Task: estimate the r2SCAN+U shifted to the HSE06 gap result for triclinic Cr4 F9 O3 (P1).
Answer: refractive index at long wavelengths 2.21, electronic permittivity 4.89, birefringence at long wavelengths 1.001, birefringence at 589 nm 1.234, onset of direct absorption at 1 per μm 1.90 eV and calculated onset above band gap 0.05 eV

Task: estimate the r2SCAN result for rhombohedral H4 Se1 Y2 (R3̄m).
Answer: volume 12.6 Å³ per atom

Task: estimate the r2SCAN result for triclinic Cu1 Sr8 Zn2 (P1̄).
Answer: mean Bader charge (Sr) 0.95 e, mean Bader charge (Cu) -2.71 e and mean Bader charge (Zn) -2.44 e

Q: What does r2SCAN+U give for triclinic Fe1 O6 W1 Zn2 (P1)?
A: The electron density of states mass is 2.8 m_e, the effective density of conduction states at 300 K is 1.2e+20 per cm³, the distance to the next conduction band of its spin is 0.07 eV, the hole mass is 34 m_e, the hole density of states mass is 16 m_e and the effective density of valence states at 300 K is 1.7e+21 per cm³.